Simulation summary

elementary step CH2CCHNH2* → CH2CCHNH* + H* on the Al/Cu-terminated θ-CuAl2(101) surface
functional: rev-vdW-DF2
remark: not checked against measurements
reaction energy with each species adsorbed separately: -0.36 eV

the reaction RhCl2* → RhCl* + Cl* on Rh(211) precovered with 3.7 P per nm², 1.07 nm² cell
functional: RPBE//rev-vdW-DF2
remark: this method puts whole depositions too far uphill
reaction energy with each species adsorbed separately: -0.59 eV

the reaction IrO(CH2CHCH2)* → Ir(CH2CHCH2)* + O* on Ir(100)
functional: rev-vdW-DF2
remark: this method puts whole depositions too far uphill
reaction energy with each species adsorbed separately: -0.09 eV

Si(100)-(2×1) passivated with one H per dimer atom (two per dimer), etch step (*Si)2(*SiH)Si(OH) + OH(g) → Si-O-Si, with the radical bridging the two atoms whose bond has parted (OH• breaking the Si-Si back bond), 1.18 nm² surface cell
functional: HSE06-D3(BJ)//r2SCAN+rVV10
remark: not checked against measurements; the product isn't quite the equation's
energy change of reaction from isolated reactants to product, best site found: -2.43 eV

AlH(CH3)2(ads) → Al(CH3)2(ads) + H(ads) over EtCp-precovered (3.0 per nm²) Al/Ni-terminated NiAl(110), surface cell area 1.64 nm²
functional: r2SCAN+rVV10//rev-vdW-DF2
remark: this method puts whole depositions too far uphill
reaction energy with each species adsorbed separately: 0.05 eV

the reaction CNH* → CN* + H* on Ni/Si-terminated NiSi(111)
functional: RPBE//rev-vdW-DF2
remark: not checked against measurements
reaction energy with each species adsorbed separately: -0.17 eV

dissociation of SiI3N(C(CH3)(NCH3))(CH3)* into SiI2N(C(CH3)(NCH3))(CH3)* and I* on Co/Si-terminated CoSi2(110)
functional: RPBE//rev-vdW-DF2
remark: not checked against measurements; a lower, chelated state may have been missed
reaction energy with each species adsorbed separately: -2.36 eV

reaction Hf(CH3)Cp2* → Hf(CH3)(Cp)* + (Cp)* on Si-terminated HfSi(210) (axes b < c < a)
functional: rev-vdW-DF2
remark: this method puts whole depositions too far uphill
reaction energy with each species adsorbed separately: -0.55 eV

hydroxylated α-cristobalite SiO2(101) (single silanols, 4.9 OH/nm²), reaction O-AlMe(OiPr)* + N2H4 → O-Al(OiPr)(NHNH2)* + CH4 (co-reactant's ligand exchange; following O-H* + AlMe2(OiPr) → O-AlMe(OiPr)* + CH4; the grafted Al is bonded to one O and one OH of the surface), 1.63 nm² supercell
functional: HSE06-D3(BJ)//r2SCAN+rVV10
remark: not checked against measurements
reaction energy with reactants and products at infinite separation: -0.61 eV
overall reaction energy at the most favourable site found (isolated reactants → isolated products): -1.08 eV
ΔE_rxn from separated reactants to products still adsorbed on the surface: -0.79 eV
ΔE for desorption of the volatile product: 0.18 eV

a-InGaZnO4, reaction Ga-O + H2O → Ga-OH + H-O of one molecule with one Ga-O bond, single typical site, bond length 1.84 Å, target Ga coordination: 4 O, leaving O coordination: 2 Ga and 1 Zn, angles to the bond at O: 118°, 122°
functional: r2SCAN+rVV10
remark: this method missed its lab check on reaction energies; a learned potential made the glass; other bonds change too; the search is unsure in glasses with a metal; the attacked bond doesn't fully break; includes a lasting rearrangement of the glass
energy of the product minus that of the free molecule plus the empty glass: 0.60 eV

the reaction RuHF4* → RuF4* + H* on Al/Ru-terminated RuAl(110)
functional: optB88-vdW//rev-vdW-DF2
remark: this method puts whole depositions too far uphill
reaction energy with each species adsorbed separately: -0.85 eV

reaction Ni(CH3C(O)CHC(CH2)O)(acac)* → Ni(acac)* + CH3C(O)CHC(CH2)O* on Al-terminated Ni2Al3(10-11), acac: acetylacetonate
functional: optB88-vdW//rev-vdW-DF2
remark: this method puts whole depositions too far uphill
reaction energy with each species adsorbed separately: -2.03 eV

otherwise clean Ge(001)-2×1, reaction AsH* → As* + H* (decomposition of an adsorbed fragment; the group's H moves to a surface Ge atom that is two bonds from its site) bridging the two atoms of one dimer (Ge and Ge), 2.56 nm² cell
functional: r2SCAN+rVV10
remark: not checked against measurements
reaction energy, E(products) − E(reactants): 0.49 eV

CH3CH2OH* → CH3CH2O* + H* on Ru(0001) with 1.9 nm⁻² of preadsorbed 1,3-cyclohexadiene, 1.59 nm² cell, chd: 1,3-cyclohexadiene
functional: optB88-vdW//rev-vdW-DF2
remark: not checked against measurements
reaction energy with each species adsorbed separately: -0.57 eV

reaction Ti(CH3CH(CH3)O)4* → Ti(CH3CH(CH2)O)(CH3CH(CH3)O)3* + H* on Si/Ti-terminated Ti5Si3(0001)
functional: r2SCAN+rVV10//rev-vdW-DF2
remark: this method puts whole depositions too far uphill; run without spin, with rev-vdW-DF2's change with spin added; the program warned about an electronic state
reaction energy with each species adsorbed separately: -1.31 eV

dissociation of adsorbed SiBr2I to adsorbed SiBr2 and I on Sc/Si-terminated ScSi(010) (unit cell with c < a < b)
functional: rev-vdW-DF2
remark: not checked against measurements
reaction energy with each species adsorbed separately: -1.32 eV